Simulation summary

According to DFT-r2SCAN, Cu on one Ru site paired with Cl displaced from the center of a second, vacant Ru site in Ru in P6₃/mmc (supercell, N_sites = 96) has a Cu–Cl distance in the lowest-energy configuration found of 2.73 Å.